crystal  space group  functional  result
rubidium silver fluoride RbAg2F3  Pmmn  r²SCAN  electric field gradient Vzz at Rb 1.15 ×10²¹ V/m²; rubidium electric field gradient (EFG) asymmetry parameter 0.27; absolute value of the nuclear quadrupole coupling constant of rubidium 3.71 MHz; highest-frequency Rb NQR line 1.88 MHz; electric field gradient Vzz at Ag 9.70 ×10²¹ V/m²; silver electric field gradient (EFG) asymmetry parameter 0.21
lanthanum rhodium fluoride LaRhF6  Fm-3m  r²SCAN  electric field gradient Vzz at La 0.00 ×10²¹ V/m²; electric field gradient Vzz at Rh 0.00 ×10²¹ V/m²; electric field gradient Vzz at F 14.7 ×10²¹ V/m²; fluorine electric field gradient (EFG) asymmetry parameter 0.00
vanadium molybdenum manganese boride V2MoMn3B4  Amm2  r²SCAN  electric field gradient Vzz at V -1.00 ×10²¹ V/m²; vanadium electric field gradient (EFG) asymmetry parameter 1; absolute value of the nuclear quadrupole coupling constant of vanadium 1.25 MHz; highest-frequency V NQR line 0.240 MHz; electric field gradient Vzz at Mo -2.48 ×10²¹ V/m²; molybdenum electric field gradient (EFG) asymmetry parameter 0.64
rhodium copper indium boride Rh2CuInB  P4/mmm  r²SCAN  electric field gradient Vzz at In -8.06 ×10²¹ V/m²; indium electric field gradient (EFG) asymmetry parameter 0.00; absolute value of the nuclear quadrupole coupling constant of indium 150 MHz; highest-frequency In NQR line 25.1 MHz; electric field gradient Vzz at B 0.73 ×10²¹ V/m²; boron electric field gradient (EFG) asymmetry parameter 0.00
Mo-Mn-Fe compound MoMnFe  R-3m  r²SCAN  electric field gradient Vzz at Fe -2.42 ×10²¹ V/m²; iron electric field gradient (EFG) asymmetry parameter 0.40
Ca-Zn-Sn compound Ca3Zn2Sn4  C2/m  r²SCAN  electric field gradient Vzz at Zn 1.31 ×10²¹ V/m²; zinc electric field gradient (EFG) asymmetry parameter 0.97; absolute value of the nuclear quadrupole coupling constant of zinc 3.86 MHz; highest-frequency Zn NQR line 1.03 MHz
Cs3VO8C  Cm  r²SCAN  electric field gradient Vzz at V 4.72 ×10²¹ V/m²; vanadium electric field gradient (EFG) asymmetry parameter 0.48; absolute value of the nuclear quadrupole coupling constant of vanadium 5.94 MHz; highest-frequency V NQR line 1.24 MHz; electric field gradient Vzz at C 2.79 ×10²¹ V/m²; carbon electric field gradient (EFG) asymmetry parameter 0.44
sodium zinc vanadium oxide NaZnVO4  I-4  r²SCAN  electric field gradient Vzz at Na 1.07 ×10²¹ V/m²; sodium electric field gradient (EFG) asymmetry parameter 0.00; absolute value of the nuclear quadrupole coupling constant of sodium 2.69 MHz; highest-frequency Na NQR line 1.34 MHz; electric field gradient Vzz at Zn 2.02 ×10²¹ V/m²; zinc electric field gradient (EFG) asymmetry parameter 0.00
hafnium tin carbide Hf6SnC  R-3  r²SCAN  electric field gradient Vzz at Hf -24.5 ×10²¹ V/m²; hafnium electric field gradient (EFG) asymmetry parameter 0.76; absolute value of the nuclear quadrupole coupling constant of hafnium 2000 MHz; highest-frequency Hf NQR line 402 MHz; electric field gradient Vzz at Sn 5.48 ×10²¹ V/m²; tin electric field gradient (EFG) asymmetry parameter 0.00
Pb2HgSnBr8  P2/m  r²SCAN+rVV10  electric field gradient Vzz at Pb -4.89 ×10²¹ V/m²; lead electric field gradient (EFG) asymmetry parameter 0.89; electric field gradient Vzz at Sn 2.64 ×10²¹ V/m²; tin electric field gradient (EFG) asymmetry parameter 0.68
Fe-Ni-Pd compound FeNi3Pd12  P4/mmm  r²SCAN  electric field gradient Vzz at Fe -1.28 ×10²¹ V/m²; iron electric field gradient (EFG) asymmetry parameter 0.00
Mg-Cu-In compound MgCu5In2  P4/mmm  r²SCAN  electric field gradient Vzz at Mg -0.27 ×10²¹ V/m²; magnesium electric field gradient (EFG) asymmetry parameter 0.00; absolute value of the nuclear quadrupole coupling constant of magnesium 1.28 MHz; highest-frequency Mg NQR line 0.384 MHz
Ra2UZrO6  Fm-3m  r²SCAN+U  electric field gradient Vzz at Ra 0.81 ×10²¹ V/m²; radium electric field gradient (EFG) asymmetry parameter 0.00; electric field gradient Vzz at Zr 0.56 ×10²¹ V/m²; zirconium electric field gradient (EFG) asymmetry parameter 0.00; absolute value of the nuclear quadrupole coupling constant of zirconium 2.39 MHz; highest-frequency Zr NQR line 0.716 MHz
FrIF2  R-3m  r²SCAN  electric field gradient Vzz at F 16.3 ×10²¹ V/m²; fluorine electric field gradient (EFG) asymmetry parameter 0.00
Ti-Nb-Mo compound Ti8NbMo2  C2/m  r²SCAN  electric field gradient Vzz at Nb 8.89 ×10²¹ V/m²; niobium electric field gradient (EFG) asymmetry parameter 0.17; absolute value of the nuclear quadrupole coupling constant of niobium 68.8 MHz; highest-frequency Nb NQR line 11.4 MHz; electric field gradient Vzz at Mo 4.82 ×10²¹ V/m²; molybdenum electric field gradient (EFG) asymmetry parameter 0.99
Sr5CaAs4  Immm  r²SCAN+rVV10  electric field gradient Vzz at Ca 5.24 ×10²¹ V/m²; calcium electric field gradient (EFG) asymmetry parameter 0.14; absolute value of the nuclear quadrupole coupling constant of calcium 5.17 MHz; highest-frequency Ca NQR line 1.11 MHz
Gd-Ni-Ga compound GdNi2Ga3  P6/mmm  r²SCAN  electric field gradient Vzz at Gd 12.7 ×10²¹ V/m²; gadolinium electric field gradient (EFG) asymmetry parameter 0.01; absolute value of the nuclear quadrupole coupling constant of gadolinium 390 MHz; highest-frequency Gd NQR line 195 MHz; electric field gradient Vzz at Ni 1.30 ×10²¹ V/m²; nickel electric field gradient (EFG) asymmetry parameter 0.07
Fr2CaZn3F12  R-3m  r²SCAN  electric field gradient Vzz at Zn -0.93 ×10²¹ V/m²; zinc electric field gradient (EFG) asymmetry parameter 0.07; absolute value of the nuclear quadrupole coupling constant of zinc 2.74 MHz; highest-frequency Zn NQR line 0.821 MHz
Ba2SnSe3F2  Pnma  r²SCAN+rVV10  electric field gradient Vzz at F -0.46 ×10²¹ V/m²; fluorine electric field gradient (EFG) asymmetry parameter 0.20
rubidium magnesium hydride Rb3Mg2H7  I4/mmm  r²SCAN  electric field gradient Vzz at Mg -0.63 ×10²¹ V/m²; magnesium electric field gradient (EFG) asymmetry parameter 0.00; absolute value of the nuclear quadrupole coupling constant of magnesium 3.05 MHz; highest-frequency Mg NQR line 0.914 MHz
Sr-Cu-Zn-Al compound SrCu2ZnAl  Imm2  r²SCAN  electric field gradient Vzz at Sr -1.15 ×10²¹ V/m²; strontium electric field gradient (EFG) asymmetry parameter 0.09; absolute value of the nuclear quadrupole coupling constant of strontium 8.46 MHz; highest-frequency Sr NQR line 1.41 MHz; electric field gradient Vzz at Zn 3.69 ×10²¹ V/m²; zinc electric field gradient (EFG) asymmetry parameter 0.10
AcCo4O8  C2/m  r²SCAN+U  electric field gradient Vzz at Ac -73.6 ×10²¹ V/m²; actinium electric field gradient (EFG) asymmetry parameter 0.17
lanthanum zirconium selenide LaZrSe3  Cmcm  r²SCAN+rVV10  electric field gradient Vzz at La -5.56 ×10²¹ V/m²; lanthanum electric field gradient (EFG) asymmetry parameter 0.27; absolute value of the nuclear quadrupole coupling constant of lanthanum 27.7 MHz; highest-frequency La NQR line 5.89 MHz; electric field gradient Vzz at Zr -3.32 ×10²¹ V/m²; zirconium electric field gradient (EFG) asymmetry parameter 0.42
hafnium tin boride Hf2SnB  P63/mmc  r²SCAN  electric field gradient Vzz at B 0.19 ×10²¹ V/m²; boron electric field gradient (EFG) asymmetry parameter 0.00; absolute value of the nuclear quadrupole coupling constant of boron 0.182 MHz; highest-frequency B NQR line 0.091 MHz